{"compound": "chromium nickel silicide CrNiSi", "space_group": "No. 62", "system": "double counting: fixed, bands: r2scan, kelvin: 600", "method": "r2SCAN+DMFT at 600 K with a fixed double counting, paramagnetic", "band gap of the paramagnetic state from DMFT [eV]": 0.0, "largest persistent on-site moment along one axis in the paramagnetic DMFT solution [Bohr magnetons]": 2.10, "max. local √⟨m_z²⟩ (DMFT) [Bohr magnetons]": 2.81}
{"compound": "intermetallic Nb4Mn6NiBe", "space_group": "No. 164", "system": "double counting: fixed, bands: pbesol, kelvin: 600", "method": "PBEsol+DMFT at 600 K with a fixed double counting, paramagnetic", "band gap of the paramagnetic state from DMFT [eV]": 0.0, "effective mass enhancement from dynamical mean-field theory": 1.35, "DMFT electronic specific heat coefficient per formula unit [mJ/(mol K²)]": 20.0, "largest persistent on-site moment along one axis in the paramagnetic DMFT solution [Bohr magnetons]": 0.36, "max. local √⟨m_z²⟩ (DMFT) [Bohr magnetons]": 2.01}
{"compound": "vanadium nickel boride VNiB", "space_group": "No. 62", "system": "double counting: fixed, bands: pbesol, kelvin: 600", "method": "PBEsol+DMFT at 600 K with a fixed double counting, paramagnetic", "band gap of the paramagnetic state from DMFT [eV]": 0.0, "effective mass enhancement from dynamical mean-field theory": 1.25, "DMFT electronic specific heat coefficient per formula unit [mJ/(mol K²)]": 1.6, "largest persistent on-site moment along one axis in the paramagnetic DMFT solution [Bohr magnetons]": 0.14, "max. local √⟨m_z²⟩ (DMFT) [Bohr magnetons]": 1.81}
{"compound": "FePd5Si3", "space_group": "Amm2", "system": "double counting: fixed, bands: pbesol, kelvin: 600", "method": "PBEsol+DMFT at 600 K with a fixed double counting, paramagnetic", "band gap of the paramagnetic state from DMFT [eV]": 0.0, "effective mass enhancement from dynamical mean-field theory": 3.07, "DMFT electronic specific heat coefficient per formula unit [mJ/(mol K²)]": 44.2, "largest persistent on-site moment along one axis in the paramagnetic DMFT solution [Bohr magnetons]": 1.41, "max. local √⟨m_z²⟩ (DMFT) [Bohr magnetons]": 2.04}
{"compound": "Zr4CoPd4Sn4", "space_group": "P-43m", "system": "j: 0.55, double counting: fixed, bands: r2scan, kelvin: 600", "method": "r2SCAN+DMFT at 600 K with J = 0.55 eV and a fixed double counting, paramagnetic", "band gap of the paramagnetic state from DMFT [eV]": 0.0, "largest persistent on-site moment along one axis in the paramagnetic DMFT solution [Bohr magnetons]": 1.13, "max. local √⟨m_z²⟩ (DMFT) [Bohr magnetons]": 1.55}
{"compound": "barium technetium oxide Ba4Tc3O12", "space_group": "No. 166", "system": "double counting: following, bands: r2scan, kelvin: 600", "method": "r2SCAN+DMFT at 600 K, paramagnetic", "band gap of the paramagnetic state from DMFT [eV]": 0.0, "largest persistent on-site moment along one axis in the paramagnetic DMFT solution [Bohr magnetons]": 1.10, "max. local √⟨m_z²⟩ (DMFT) [Bohr magnetons]": 2.05}
{"compound": "scandium manganese silicide Sc2Mn3Si", "space_group": "No. 5", "system": "double counting: fixed, kelvin: 600", "method": "r2SCAN+DMFT at 600 K with a fixed double counting, paramagnetic", "band gap of the paramagnetic state from DMFT [eV]": 0.0, "max. local √⟨m_z²⟩ (DMFT) [Bohr magnetons]": 2.43}
{"compound": "Zr6MnRu3Al2O2", "space_group": "No. 166", "system": "double counting: fixed, bands: pbesol, kelvin: 600", "method": "PBEsol+DMFT at 600 K with a fixed double counting, paramagnetic", "band gap of the paramagnetic state from DMFT [eV]": 0.0, "effective mass enhancement from dynamical mean-field theory": 1.78, "DMFT electronic specific heat coefficient per formula unit [mJ/(mol K²)]": 51.7, "DMFT persistent local moment [Bohr magnetons]": 1.87, "instantaneous local moment (DFT+DMFT) [Bohr magnetons]": 2.71}
{"compound": "Cr3Co2SiC", "space_group": "No. 227", "system": "double counting: fixed, bands: r2scan, kelvin: 600", "method": "r2SCAN+DMFT at 600 K with a fixed double counting, paramagnetic", "band gap of the paramagnetic state from DMFT [eV]": 0.0, "largest persistent on-site moment along one axis in the paramagnetic DMFT solution [Bohr magnetons]": 0.46, "max. local √⟨m_z²⟩ (DMFT) [Bohr magnetons]": 1.99}
{"compound": "Ti2CrMn", "space_group": "Fm-3m", "system": "double counting: fixed, bands: r2scan, kelvin: 600", "method": "r2SCAN+DMFT at 600 K with a fixed double counting, paramagnetic", "band gap of the paramagnetic state from DMFT [eV]": 0.0, "largest persistent on-site moment along one axis in the paramagnetic DMFT solution [Bohr magnetons]": 1.47, "max. local √⟨m_z²⟩ (DMFT) [Bohr magnetons]": 2.37}
{"compound": "LiScCo2Pd2Sn2", "space_group": "No. 99", "system": "double counting: fixed, bands: pbesol, kelvin: 600", "method": "PBEsol+DMFT at 600 K with a fixed double counting, paramagnetic", "band gap of the paramagnetic state from DMFT [eV]": 0.0, "effective mass enhancement from dynamical mean-field theory": 1.94, "DMFT electronic specific heat coefficient per formula unit [mJ/(mol K²)]": 38.6, "largest persistent on-site moment along one axis in the paramagnetic DMFT solution [Bohr magnetons]": 0.61, "max. local √⟨m_z²⟩ (DMFT) [Bohr magnetons]": 1.47}
{"compound": "Lu6MnCo9Si2", "space_group": "P-3m1", "system": "j: 0.7, double counting: fixed, bands: pbesol, kelvin: 600", "method": "PBEsol+DMFT at 600 K with J = 0.7 eV and a fixed double counting, paramagnetic", "band gap of the paramagnetic state from DMFT [eV]": 0.0, "effective mass enhancement from dynamical mean-field theory": 1.63, "DMFT electronic specific heat coefficient per formula unit [mJ/(mol K²)]": 84.9, "largest persistent on-site moment along one axis in the paramagnetic DMFT solution [Bohr magnetons]": 1.76, "max. local √⟨m_z²⟩ (DMFT) [Bohr magnetons]": 2.60}